First-principles data

| Compound | Symmetry | Method | Result |
|---|---|---|---|
| Mg-Zr compound Mg2Zr | Cmcm, No. 63 | DFT-r2SCAN | Zr 4d contribution to N(E_F) in states per eV per Zr atom 1.23 |
| Sc-Mg-Ir compound ScMg2Ir | Cmcm, No. 63 | DFT-r2SCAN | reflection dip wavelength λ_dip 530 nm; R at the reflectance dip 43 % |
| SrIrAgGe | P4/nmm | DFT-r2SCAN | 400–700 nm absorption cross section per volume of a sphere in water in the small-particle limit 23 μm²/μm³; 700–1350 nm absorption cross section per volume of a sphere in water in the small-particle limit 7.6 μm²/μm³ |
| MnSb4SeS6 | C2/m, No. 12 | r2SCAN+rVV10 | B/G 1.67; longitudinal sound velocity v_L 3.53 km s⁻¹; transverse sound velocity 2.04 km s⁻¹; average elastic wave velocity v_m 2.26 km s⁻¹; Debye temperature θ_D 233 K; amorphous limit of the lattice thermal conductivity 0.51 W/mK |
| ZrTaFe2 | Fm-3m | DFT-r2SCAN | formation energy -0.01 eV/atom |
| Np-Fe-Rh compound NpFeRh2 | P4/mmm, No. 123 | DFT-r2SCAN | V_zz(Fe) 2.08 ×10²¹ V/m²; η_Q(Fe) 0.00; V_zz(Rh) -10.5 ×10²¹ V/m²; η_Q(Rh) 0.31 |
| La3AuGeS7 | P6_3, No. 173 | DFT-r2SCAN | stiffness matrix element C11 112 GPa; stiffness matrix element C12 39.2 GPa; stiffness matrix element C13 46.0 GPa; stiffness matrix element C33 108 GPa; stiffness matrix element C44 33.1 GPa |
| La-Au-Bi compound La3Au3Bi4 | I-43d, No. 220 | r2SCAN+rVV10 | energy separation between the two highest valence bands 0.00 eV |